harmonic transition-state theory on optB88-vdW//rev-vdW-DF2 predicts that *Mo(C6H6)(CO)3 + *O → *Mo(C6H6)(CO)2 + *CO2 on Mo(110) (remark: the same calculation in rev-vdW-DF2 missed its lab check on barriers) has a 200 °C forward rate constant per site at unit coverages, log10(k/s⁻¹) of -12.0, a 300 °C forward rate constant per site at unit coverages, log10(k/s⁻¹) of -7.5, a 400 °C forward rate constant per site at unit coverages, log10(k/s⁻¹) of -4.4 and a 300 °C reverse rate constant per site at unit coverages, log10(k/s⁻¹) of 3.3.
scalar-relativistic r2SCAN predicts that an isolated Ru⁰–Lu⁰ atom pair (lowest-lying state found, classical elastic scattering, repulsive part of the interaction, Ru initially at rest, vs. Lu lab kinetic energy) (remark: not checked against measurements) has a nuclear stopping cross-section εn at an incident energy of 273 eV of 579 eV Å², a nuclear stopping cross-section εn at an incident energy of 819 eV of 1190 eV Å², a nuclear stopping cross-section εn at an incident energy of 2731 eV of 2370 eV Å² and a nuclear stopping cross-section εn at an incident energy of 8193 eV of 4040 eV Å².
r2SCAN+rVV10 gives wurtzite AlN containing 27.1 at.% scandium relative to total cations (film orientation (0001), -1% biaxial strain, Al35Sc13N48 simulation cell, one quasi-random structure) a volume per cation site of 22.38 Å³, a c-to-a ratio of 1.583, a ū (cell-averaged internal parameter) of 0.3864 and an in-plane film stress, averaged over the two in-plane directions (tensile > 0) of -3.5 GPa.
DFT (r2SCAN) gives an O atom (bonded to 3 In; 3.05 Å from the defect) at an O vacancy (charge +2; the missing O was bonded to 3 In; nearest metals In at 2.2 Å, In at 2.3 Å, In at 2.6 Å, Ga at 3.3 Å and Zn at 3.7 Å) in amorphous InGaZnO4 of low density (4.75 g/cm³) (remark: not checked against measurements; a learned potential made the glass; includes a lasting rearrangement of the glass; without the cell's charged background, about 0.2 eV higher per unit of positive charge; with the core hole its sign may differ) an O 1s binding energy shift without final-state effects, relative to the O average in the defect-free film of 0.02 eV and a defect-induced initial-state shift in the O 1s binding energy of the same atom of 0.29 eV.